Calculated properties

cubic MnGa4 in Im-3m, #229 (-1% biaxial strain in the (110) plane) was studied in PBEsol (remark: not the ground state), where its magnetic moment equals 0.1 μB/atom.
A two-dimensional (2D) nanosheet of zirconium silicon telluride (+2% uniaxial strain along a shortest lattice vector) was studied in PBEsol (remark: doubtful), where its energy relative to the unstrained cell equals 4.478 meV/atom.
Within PBEsol, tetragonal tungsten dioxydibromide in P4/mmm, #123 is found to have a formation energy of -1.5 eV/atom. When WO2Br2 (phase not stated) is measured, the formation enthalpy is -170.3 kcal/mol (298 K).
ErAuAg4 in F-43m was studied in HSE06 (remark: not the ground state), where its density of states within about 0.2 eV of the Fermi level equals 1.525 states/eV per atom, its spin polarisation near the Fermi level equals -69.23 % and its largest spin moment on one atom equals 2.619 μB.
orthorhombic CaMgTi4O10 in Amm2, #38 (+1% uniaxial strain along [001]) was studied in DD-r2SCANH, where its computed band gap equals 6.1 eV.
Within PBEsol+DMFT, Cu3TeF8 in C222 is found to have a computed band gap of 0.0 eV.
Within r2SCAN, CoIr3Ge2 in P3m1 is found to have a density of states within about 0.4 eV of the Fermi level of 0.440 states/eV per atom, a spin polarisation near the Fermi level of -11.46 % and a largest spin moment on one atom of 1.604 μB.
Within PBEsol, monoclinic CdSbTe2Cl in C2/m, #12 is found to have a hole mass (harmonic mean over directions) of 0.558 m_e, a shear modulus (Hill average) of 12.68 GPa, a Young's modulus (Hill average) of 33.05 GPa, a Poisson's ratio (Hill average) of 0.303 and a longitudinal speed of sound in a polycrystal of 2.791 km/s.
Within HSE06, monoclinic H2V2O5 in C2/m, #12 (+2.4% biaxial strain in the (001) plane) is found to have a largest spin moment on one atom of 1.026 μB.
Within PET-OMAD-S (machine-learned potential), orthorhombic Pb3SnSeTe2S in Pmm2, #25 (+1.6% biaxial strain in the (001) plane, other dimensions held) is found to have an energy relative to the unstrained cell of 4.860 meV/atom and a mean in-plane stress, positive in tension of 1.554 GPa.
Within HSE12s, hexagonal Mn3N in P6_322, #182 is found to have a computed band gap of 0.0 eV.
hexagonal MgCo6As4 in P-6m2, #187 was studied in PET-OMat-S (machine-learned potential), where its shear modulus (Hill average) equals 69.91 GPa, its Young's modulus (Hill average) equals 183.7 GPa, its elastic constant C11 equals 271.3 GPa, its elastic constant C12 equals 117.9 GPa, its elastic constant C13 equals 121.1 GPa and its elastic constant C33 equals 222.8 GPa.
fcc Rn (started as R-3m) was studied in r2SCAN+D3(BJ), where its bulk modulus equals 3 GPa.
Within r2SCAN, trigonal ordered Ta0.5Nb0.5N in P-3m1, #164 (+0.75% biaxial strain in the (11-20) plane) is found to have a volume of 11 Å³/atom.
Within r2SCAN, trigonal VNb3C2N2 in P3m1, #156 is found to have a density of states within about 0.2 eV of the Fermi level of 0.572 states/eV per atom.
monoclinic CoFePdNi in P2/m, #10 was studied in WC, where its density of states within about 0.2 eV of the Fermi level equals 0.841 states/eV per atom, its mean Fermi velocity equals 3.123 10⁵ m/s, its spin polarisation near the Fermi level equals -66.58 % and its largest spin moment on one atom equals 2.805 μB.
hexagonal Ta2Cr2AlC3 in P6_3/mmc, #194 (-0.5% biaxial strain in the (0001) plane) was studied in PBEsol, where its lattice constant a equals 3.009 Å, its lattice constant c equals 22.76 Å, its density equals 9.841 g/cm³, its mean distance to the nearest neighbour equals 2.142 Å, its shortest distance from C to its first shell of neighbours equals 1.956 Å and its longest distance from C to its first shell of neighbours equals 2.206 Å.
cubic cadmium sulfide in F-43m, #216 (+2% uniaxial strain along [110]) was studied in mTASK, where its computed smallest direct gap equals 2.845 eV. Measurements on unstrained CdS (sphalerite, F-43m) find a band gap of 2.42 eV (298 K).
trigonal Y3PSb2 in P-3m1, #164 was studied in LAK, where its density of states within about 0.2 eV of the Fermi level equals 0.126 states/eV per atom.
Within rev-vdW-DF2, trigonal NbMoTe4 in P-3m1, #164 is found to have a formation energy of -0.3 eV/atom.
Within HSE06, tetragonal Sc5RhZn4 in P4/mmm, #123 is found to have a computed band gap of 0.0 eV.
Within LDA (VWN), fluorite-type platinum dialuminide is found to have a density of states within about 0.2 eV of the Fermi level of 0.396 states/eV per atom and a mean Fermi velocity of 9.887 10⁵ m/s.
Within PBEsol, PdAg6Au2In3 in P3m1 is found to have a density of states within about 0.4 eV of the Fermi level of 0.301 states/eV per atom.
Within PBEsol, tetragonal Pt4Ni5 in I4/m, #87 is found to have a density of states within about 0.2 eV of the Fermi level of 1.490 states/eV per atom, a spin polarisation near the Fermi level of -49.76 % and a largest spin moment on one atom of 0.798 μB.